Computed values

formula  system  method  remark  change in electron barrier height at the top interface relative to the stoichiometric interface [eV]
short-circuited Rh/o-Hf0.5Zr0.5O2/Rh heterostructure (polar Pca2_1 phase, all layers (111)-oriented)  6 cation planes thick, ordered alloy, fcc Rh strained to fit the film, abrupt single-domain model, polarization counted from cubic fluorite, with 1/2 O removed for each outermost cation at its top interface, polarized toward the top interface  TASK on r2SCAN+rVV10 geometries  not checked against measurements  -0.32
a shorted capacitor of polar (Pca21) Hf0.5Zr0.5O2 (001) between Ti-ended TiN(111) electrodes  8 cation planes thick, ordered alloy, rock-salt TiN strained to fit the film, abrupt single-domain model, polarization counted from cubic fluorite, with Y in place of all the outermost cations and 1/2 O removed for each outermost cation at its top interface, polarized toward the top interface  r2SCAN+rVV10  not checked against measurements; the reference film became distorted at an interface  0.12
shorted FeCAP made of (001)-oriented Pca21 HfO2 and W(110) electrodes  8 cation planes thick, bcc W strained to fit the film, abrupt single-domain model, polarization counted from cubic fluorite, with 1 O removed for each outermost cation at its top interface, polarized away from the top interface  r2SCAN+rVV10  not checked against measurements  -0.16
shorted FeCAP made of (001)-oriented Pca21 Hf0.5Zr0.5O2 and W(110) electrodes  8 cation monolayers of ordered alloy, misfit taken up by straining the bcc W, abrupt interfaces, no domain walls, 1/2 ML of N added at the top interface (ML = one per outermost cation), upward polarization referred to cubic fluorite  LDA on r2SCAN+rVV10 geometries  not checked against measurements  -0.05
a shorted capacitor of polar (Pca21) Hf0.5Zr0.5O2 (001) between Ta-ended TaN(111) electrodes  8 cation planes thick, ordered alloy, rock-salt TaN strained to fit the film, abrupt single-domain model, polarization counted from cubic fluorite, with 1/2 F added for each outermost cation at its top interface, polarized toward the top interface  TASK on r2SCAN+rVV10 geometries  not checked against measurements; an electrode reconstructed; an electrode reconstructed in the reference capacitor  -1.28